Crystal  Space group  Method  Net magnetic moment [μB per atom]
BaSnO3  C2/c  r2SCAN  0.00